rev-vdW-DF2 run on monolayer SnS2 on a polar monolayer of CuGaP2Se6, √3×√3 on 1×1 cells, rotated by 30°, the polar layer strained to fit, the polar layer's dipole towards SnS2, which lies on its side with the Cu (remark: not checked against measurements) finished: Ev(SnS2) − Ev(polar layer) = -1.103 eV, SnS2 VBM vs. vacuum below the polar layer = -6.985 eV, CB offset of SnS2 measured from the polar layer's CB edge = -0.277 eV, conduction-band minimum (CBM) energy of SnS2, with the vacuum level below the polar layer set to zero = -5.432 eV
HSE06 on r2SCAN+rVV10 geometries run on SnS2/CuBiP2S6 heterostructure (monolayer on polar monolayer), (√3×√3)R30° on (1×1), polar layer strained to fit, with SnS2 on its Cu-free face and its dipole pointing away from that face (remark: not checked against measurements) finished: Ev(SnS2) − Ev(polar layer) = -0.585 eV, SnS2 VBM vs. vacuum below the polar layer = -7.105 eV, CB offset of SnS2 measured from the polar layer's CB edge = -1.017 eV, conduction-band minimum (CBM) energy of SnS2, with the vacuum level below the polar layer set to zero = -4.617 eV
rev-vdW-DF2 run on HfS2/CuBiP2S6 heterostructure (monolayer on polar monolayer), commensurate √3×√3/1×1 stack, 30° relative rotation, matching strain applied to the polar layer, its dipole moment directed towards HfS2, which faces its copper side (remark: not checked against measurements) finished: Ev(HfS2) − Ev(polar layer) = -0.440 eV, HfS2 VBM vs. vacuum below the polar layer = -6.802 eV, CB offset of HfS2 measured from the polar layer's CB edge = -1.279 eV, conduction-band minimum (CBM) energy of HfS2, with the vacuum level below the polar layer set to zero = -5.620 eV